crystal & system & theory & remark & ¹⁷O C_Q [MHz] \\
\hline
a-InGaZnO$_4$ & O atom (bonded to 2 In, 1 Ga and 1 Zn at 1.90 to 2.24 Å), quenched, defect-free, sample ID 5 & r²SCAN with semicore states & such values missed their lab check; a learned potential made the glass; the sign means little, as η is near 1 & -1.73 \\